Simulation summary

formula; system; theory; remark; result
hydroxyl-terminated MgO(111) slab with 13.1 bridging OH per nm², modified by substituting F for 1.1 OH per nm²; reaction OH(surface) + HF(g) → F(surface) + H2O(g), 0.92 nm^2 surface supercell; rev-vdW-DF2//r²SCAN+rVV10; not checked against measurements; average reaction energy from zero to this coverage -0.91 eV
the reaction Ni(CH2CHCH2)(Cp)* → Ni(CH2CHCH)(Cp)* + H* on Si-terminated NiSi2(111) precovered with 5.2 H per nm²; 1.15 nm² cell; rev-vdW-DF2; "this method missed its lab check on clean surfaces' barriers; it binds differently on the clean surface"; TS energy shift, covered minus clean surface, gas-referenced 0.10 eV
amorphous multicomponent oxide with In, Ga and Zn cations in a mole ratio of 2:1:2; hydroxyl's O at an O vacancy holding two H (charge +2); LAK on r²SCAN geometries; "such values missed their lab check; a learned potential made the glass; some sites aren't minima in HSE06; some sites include a lasting rearrangement of the glass"; "¹⁷O NMR quadrupolar coupling magnitude abs(C_Q), averaged over 7 sites 5.16 MHz; 7-site minimum of the magnitude of C_Q = eQV_zz/h for O-17 3.58 MHz; highest absolute value of C_Q(¹⁷O) across 7 sites 6.40 MHz; 1σ width of the distribution of oxygen-17 quadrupolar coupling (C_Q) magnitudes over 7 sites 1.02 MHz"
amorphous multicomponent oxide with In, Ga and Zn cations in a mole ratio of 1:2:1; "Ga atom (bonded to 4 O; 3.00 Å from the defect) at an O vacancy holding one H (charge -1; as H on metal; the missing O was bonded to 1 In, 1 Ga and 1 Zn; nearest metals Zn at 1.7 Å, Ga at 1.9 Å, In at 2.6 Å, Ga at 3.0 Å and Ga at 3.4 Å)"; HSE06 on r²SCAN geometries; "such values missed their lab check; a learned potential made the glass; it may ionize in a larger cell; metals trap two of the electrons, and in HSE06 such forms are almost never as stable as charge +1"; ⁷¹Ga quadrupolar coupling constant C_Q -20.0 MHz